Simulation summary

With rVV10, we obtain for CdSn3O4 [Amm2] a DOS within ~0.2 eV of E_F of 0.044 states/eV per atom.

With HSE06 hybrid DFT, we obtain for YZnSi [I41md] a DOS within ~0.2 eV of E_F of 0.335 states/eV per atom, a Hill shear modulus of 67.26 GPa, an isotropic Young's modulus in the Voigt–Reuss–Hill (VRH) scheme of 161.5 GPa, an elastic modulus C11 of 173.8 GPa, an elastic modulus C12 of 39.78 GPa and an elastic modulus C13 of 44.39 GPa.

With r2SCAN meta-GGA, we obtain for HfGaZn [Imma] a DOS within ~0.2 eV of E_F of 0.505 states/eV per atom, a Drude ħω_p (rms average over x, y and z) of 3.922 eV and an orientation-averaged ρλ product of 14.60 10⁻¹⁶ Ω m².

With r2SCAN meta-GGA, we obtain for Fe2Pt [Cmmm] a DOS within ~0.2 eV of E_F of 0.622 states/eV per atom, a spin polarisation in the vicinity of the Fermi level of -59.95 % and a largest atomic spin magnetic moment of 3.164 μ_B.